At the DFT-PBEsol level, ordered In$_{0.5}$Al$_{0.5}$N (P3m1, #156) shows a calculated band gap of 0.94 eV. In experiments on In0.5Al0.5N (alloy, wurtzite, P63mc), the optical gap is 2.56 eV (film, sputtered on sapphire, degenerate n-type 10^20-10^21 cm-3, Burstein-Moss shifted). According to DFT (LDA), a two-dimensional structure of MoReS$_{4}$ (Cm, #8) (1-layer slab) (remark: doubtful: it includes the strain energy of another functional's geometry) has a formation energy of -0.75 eV/atom.